β-boron oxide [Cmc21] by r2SCAN+rVV10 => mass density 3.13 g/cc, decomposition energy (negative if stable) -1864 meV per atom, cohesive energy (E_coh) 6.81 eV atom⁻¹; vs measured: density 3.11 g/cm³ (B2O3-II); B2O3 (phase not stated): cohesive energy 6.18 eV per atom